Computed values

With r2SCAN+U, we obtain for rhombohedral ordered W0.5Mo0.5F3 (#148) a per-axis rms displacement of W atoms from equilibrium at 0 K of 0.031 Å, a per-axis rms displacement of Mo atoms from equilibrium at 0 K of 0.035 Å and a per-axis rms displacement of F atoms from equilibrium at 0 K of 0.066 Å.